Simulation summary

H₃O⁺-promoted hydrolysis of the Si–N bond of the Si3N4 model cluster SiF₃-NHSiH₃ in water, extra explicit waters: 4, etchant: 1 M, mechanism: associative
functional: r2SCAN-D4/SMD//B3LYP-D4
remark: this method missed its lab check; probably too high, as the hydronium must stay beside the bond; ωB97M-V's Si-N barriers are far below those from measured etch rates
free energy of activation ΔG_act (25 °C, max. rise from reactants or any prior minimum): 37.0 kJ/mol
log10 of the reaction rate per bond in 1/s from the Eyring equation at 25 °C with 1 M etchant: 6.3

aqueous cleavage of the Si-O bond of Si(OH)3-OGe(OH)3 (a cluster model of SiGe's oxide) by F⁻ with NH4⁺, 3 more waters included explicitly, 1 mol dm⁻³ etchant with its components already associated, proceeds associatively
functional: LC-ωPBE-D3(BJ)/SMD//B3LYP-D4
remark: this method missed its lab check
free energy of activation ΔG_act (25 °C, max. rise from reactants or any prior minimum): 48.3 kJ/mol
base-10 logarithm of the per-bond Eyring rate in s⁻¹ at 25 °C and a pre-associated etchant concentration of 1 mol L⁻¹: 4.3

the aqueous cleavage of the Si-N bond of SiF3-N(SiH3)2 (a cluster model of silicon nitride) by HF with H3PO4, 3 further explicit waters, etchant at 1 mol/L, its parts already together, associative path
functional: PBE0-D3(BJ)/SMD//B3LYP-D4
remark: this method missed its lab check; another of the molecules may react from a side branch more easily; ωB97M-V's Si-N barriers are far below those from measured etch rates
free energy of activation ΔG_act (25 °C, max. rise from reactants or any prior minimum): 36.3 kJ/mol
base-10 logarithm of the per-bond Eyring rate in s⁻¹ at 25 °C and a pre-associated etchant concentration of 1 mol L⁻¹: 6.4

breaking of the silicon–silicon bond in SiF₃-SiF₃ (a molecular model of silicon) by the HF₂⁻ ion in water, extra explicit waters: 3, etchant: 1 M, mechanism: associative
functional: ωB97M-V/SMD//B3LYP-D4
remark: this method missed its lab check
free energy of activation ΔG_act (25 °C, max. rise from reactants or any prior minimum): 35.0 kJ/mol
log10 of the reaction rate per bond in 1/s from the Eyring equation at 25 °C with 1 M etchant: 6.7

water-induced splitting of the Si–N linkage of SiF₃-NHSiH₃ (a molecular model of silicon nitride) in aqueous media, no further explicit solvent waters, etchant at 1 M, associative pathway
functional: PBE0-D3(BJ)/SMD//B3LYP-D4
remark: this method missed its lab check; ωB97M-V's Si-N barriers are far below those from measured etch rates
free energy of activation ΔG_act (25 °C, max. rise from reactants or any prior minimum): 98.0 kJ/mol
log₁₀(k_TST/s⁻¹) per bond (pure H₂O, 25 °C): -4.4

cleavage of the Si–O bond by HF in water for the Si(OH)₂F-OSi(OH)₃ cluster model of SiO₂, with 1 additional explicit H₂O, etchant 1 mol/L, alternative associative mechanism, not the lowest-barrier path found
functional: ωB97M-V/SMD//B3LYP-D4
remark: this method missed its lab check
free energy of activation ΔG_act (25 °C, max. rise from reactants or any prior minimum): 57.5 kJ/mol

rupture of the Hf–O linkage of Hf(OH)₃–OSi(OH)₃ (a molecular model of hafnium silicate) on reaction with HF in water, 3 extra explicit H2O, [etchant] = 1 M, incoming ligand coordinates to the metal first
functional: PBE0-D3(BJ)/SMD//B3LYP-D4
remark: this method missed its lab check; the metal has fewer neighbors than in many solids, so may react far more easily than its film; the metal may hold too few waters; ωB97M-V's barriers on metals are below measured ones; forms with a further bridge, which can be much lower, were left out
free energy of activation ΔG_act (25 °C, max. rise from reactants or any prior minimum): 60.6 kJ/mol
log10 of the reaction rate per bond in 1/s from the Eyring equation at 25 °C with 1 M etchant: 2.2

solution-phase Si-Si bond oxidation of SiH₂(SiH₃)-SiH₃ (Si cluster model, oxidizer: H₂O₂, solvent: water), stepwise oxidative pathway, 1 M etchant, 6 added explicit waters
functional: ωB97M-V/SMD//B3LYP-D4
remark: this method missed its lab check
free energy of activation ΔG_act (25 °C, max. rise from reactants or any prior minimum): 123.3 kJ/mol
log10 of the reaction rate per bond in 1/s from the Eyring equation at 25 °C with 1 M etchant: -8.8
log10 k_Eyring (second order, per bond, k in L mol⁻¹ s⁻¹, dilute limit, 25 °C): -8.8

the aqueous oxidation of the Ge-H bond of Ge(SiH3)(OH)2-H (a cluster model of SiGe) by H2O2, 3 further explicit waters, etchant at 1 mol/L, an alternative to the lowest path found, one-step oxidation
functional: ωB97M-V/C-PCM//B3LYP-D4
remark: this method missed its lab check; probably too high, as this functional overestimates saddles with a long O-O bond; ωB97M-V's barriers for Ge and SiGe are far above those from measured etch rates
free energy of activation ΔG_act (25 °C, max. rise from reactants or any prior minimum): 159.2 kJ/mol

the aqueous cleavage of the Si-H bond of SiH(OH)2-H by OH⁻, 3 further explicit waters, etchant at 1 mol/L, associative path
functional: LC-ωPBE-D3(BJ)/SMD//B3LYP-D4
remark: this method missed its lab check
free energy of activation ΔG_act (25 °C, max. rise from reactants or any prior minimum): 48.4 kJ/mol
log10 of the reaction rate per bond in 1/s from the Eyring equation at 25 °C with 1 M etchant: 4.3

aqueous HF₂⁻ etching of the Si–O bond in Si(C(CH₃)₃)(OH)₂-OSiH₃, a cluster model of a low-κ film or silane monolayer, extra explicit waters: 3, etchant: 1 M, mechanism: associative
functional: ωB97M-V/C-PCM//B3LYP-D4
remark: this method missed its lab check
free energy of activation ΔG_act (25 °C, max. rise from reactants or any prior minimum): 69.9 kJ/mol
log10 of the reaction rate per bond in 1/s from the Eyring equation at 25 °C with 1 M etchant: 0.6

the aqueous cleavage of the Al-N bond of Al(NH2)2(NH3)-NHAl(NH2)2(NH3) (a cluster model of AlN) by HCl, 3 further explicit waters, etchant at 1 mol/L, its parts already together, direct path with no adduct
functional: PBE0-D3(BJ)/SMD//B3LYP-D4
remark: this method missed its lab check; the metal has fewer neighbors than in many solids, so may react far more easily than its film; the metal may hold too few waters; ωB97M-V's barriers on metals are below measured ones; forms with a further bridge, which can be much lower, were left out
free energy of activation ΔG_act (25 °C, max. rise from reactants or any prior minimum): 107.2 kJ/mol
base-10 logarithm of the per-bond Eyring rate in s⁻¹ at 25 °C and a pre-associated etchant concentration of 1 mol L⁻¹: -6.0

the aqueous cleavage of the Si-Si bond of Si(SiH3)3-SiH3 (a cluster model of silicon) by water (helped by NH3), 3 further explicit waters, etchant at 1 mol/L, an alternative to the lowest path found, associative path
functional: PBE0-D3(BJ)/SMD//B3LYP-D4
remark: this method missed its lab check
free energy of activation ΔG_act (25 °C, max. rise from reactants or any prior minimum): 109.6 kJ/mol

Si-O hydrolysis at Si(OH)₂-O in ring Si(OH)₂O(SiH₂O)₂ (model cluster of strained SiO₂), NH₃-assisted, aqueous, plus 3 explicit H2O, etchant conc. 1 M, proceeding associatively on a path other than the lowest found
functional: LC-ωPBE-D3(BJ)/SMD//B3LYP-D4
remark: this method missed its lab check
free energy of activation ΔG_act (25 °C, max. rise from reactants or any prior minimum): 55.0 kJ/mol

the aqueous cleavage of the Zr-O bond of ZrF3-OSi(OH)3 (a cluster model of a silicate of Zr) by HCl, 3 further explicit waters, etchant at 1 mol/L, its parts already together, an alternative to the lowest path found, a path on which the metal first binds the new group
functional: PBE0-D3(BJ)/SMD//B3LYP-D4
remark: this method missed its lab check; the metal has fewer neighbors than in many solids, so may react far more easily than its film; the metal may hold too few waters; ωB97M-V's barriers on metals are below measured ones; forms with a further bridge, which can be much lower, were left out
free energy of activation ΔG_act (25 °C, max. rise from reactants or any prior minimum): 46.1 kJ/mol

the aqueous oxidation of the Si-Si bond of SiH(SiH3)2-SiH3 (a cluster model of silicon) by HO2⁻, 2 further explicit waters, etchant at 1 mol/L, an alternative to the lowest path found, multistep oxidation
functional: DLPNO-CCSD(T)/CBS//B3LYP-D4 plus ωB97M-V/SMD solvation
remark: this method missed its lab check
free energy of activation ΔG_act (25 °C, max. rise from reactants or any prior minimum): 53.0 kJ/mol

neutral hydrolysis of the Si–O bond in SiF₃-OPO(OH)₂ (a cluster model of phosphosilicate glass) in aqueous solution, pure water, 3 explicit water molecules added, via the associative pathway
functional: r2SCAN-D4/SMD//B3LYP-D4
remark: this method missed its lab check
free energy of activation ΔG_act (25 °C, max. rise from reactants or any prior minimum): 22.5 kJ/mol
log₁₀(k_TST/s⁻¹) per bond (pure H₂O, 25 °C): 8.9

aqueous BF₂-OSi(OH)₃ + H2O reaction with H₃PO₄ assistance (B-O cleavage, borosilicate glass cluster model), extra explicit waters: 3, etchant: 1 M, mechanism: associative
functional: r2SCAN-D4/SMD//B3LYP-D4
remark: this method missed its lab check; a deeper minimum may come first, from which it would be higher
free energy of activation ΔG_act (25 °C, max. rise from reactants or any prior minimum): 45.3 kJ/mol
log10 of the reaction rate per bond in 1/s from the Eyring equation at 25 °C with 1 M etchant: 4.9

aqueous oxidation of the Ge-Ge bond of GeH2-Ge on an edge of a ten-atom cage cut from germanium and capped with H, as on a (100) face (a cluster model of germanium) by H2O2, single-step oxidation in 1 M etchant, 3 extra water molecules treated explicitly
functional: ωB97M-V/C-PCM//B3LYP-D4
remark: this method missed its lab check; B3LYP-D4 and ωB97M-V disagree, so the saddle may be misplaced; probably too high, as this functional overestimates saddles with a long O-O bond; ωB97M-V's barriers for Ge and SiGe are far above those from measured etch rates
free energy of activation ΔG_act (25 °C, max. rise from reactants or any prior minimum): 179.8 kJ/mol
log10 of the reaction rate per bond in 1/s from the Eyring equation at 25 °C with 1 M etchant: -18.7

oxidation of Si(SiH₃)(OH)₂-H at its Si-H bond by H₂O₂ with F⁻ ions in aqueous solution (cluster model of Si), 3 explicit H2O added, c(etchant) = 1 mol/L, etchant parts already associated, alternative path other than the lowest, multistep oxidation
functional: PBE0-D3(BJ)/SMD//B3LYP-D4
remark: this method missed its lab check
free energy of activation ΔG_act (25 °C, max. rise from reactants or any prior minimum): 89.9 kJ/mol

the aqueous cleavage of the Si-N bond of SiF3-NHSiH3 (a cluster model of silicon nitride) by HF2⁻, 2 further explicit waters, etchant at 1 mol/L, associative path
functional: r2SCAN-D4/SMD//B3LYP-D4
remark: this method missed its lab check; a deeper minimum may come first, from which it would be higher; ωB97M-V's Si-N barriers are far below those from measured etch rates
free energy of activation ΔG_act (25 °C, max. rise from reactants or any prior minimum): 31.3 kJ/mol
log10 of the reaction rate per bond in 1/s from the Eyring equation at 25 °C with 1 M etchant: 7.3

cleavage of the Zr–O bond by aqueous F⁻ in the Zr(OH)₃-OZr(OH)₃ cluster model of ZrO₂, 4 extra explicit H2O, [etchant] = 1 M, incoming ligand coordinates to the metal first
functional: r2SCAN-D4/SMD//B3LYP-D4
remark: this method missed its lab check; the metal has fewer neighbors than in many solids, so may react far more easily than its film; the metal may hold too few waters; ωB97M-V's barriers on metals are below measured ones; forms with a further bridge, which can be much lower, were left out
free energy of activation ΔG_act (25 °C, max. rise from reactants or any prior minimum): 44.7 kJ/mol
log10 of the reaction rate per bond in 1/s from the Eyring equation at 25 °C with 1 M etchant: 5.0

acid hydrolysis reaction of SiF₃-OAl(OH)₂(H₂O) with H₃O⁺ (aqueous Si–O cleavage, Al silicate cluster model), extra explicit waters: 3, etchant: 1 M, mechanism: associative
functional: r2SCAN-D4/SMD//B3LYP-D4
remark: this method missed its lab check; the metal has fewer neighbors than in many solids, so may react far more easily than its film; the metal may hold too few waters; forms with a further bridge, which can be much lower, were left out
free energy of activation ΔG_act (25 °C, max. rise from reactants or any prior minimum): 36.5 kJ/mol
log10 of the reaction rate per bond in 1/s from the Eyring equation at 25 °C with 1 M etchant: 6.4

Si–O bond-breaking reaction of H₃PO₄ with the tin silicate cluster Si(OH)₃-OSn(OH)₃ in water, plus 3 explicit H2O, etchant conc. 1 M, proceeding associatively on a path other than the lowest found
functional: ωB97M-V/C-PCM//B3LYP-D4
remark: this method missed its lab check; the metal has fewer neighbors than in many solids, so may react far more easily than its film; the metal may hold too few waters; forms with a further bridge, which can be much lower, were left out
free energy of activation ΔG_act (25 °C, max. rise from reactants or any prior minimum): 75.1 kJ/mol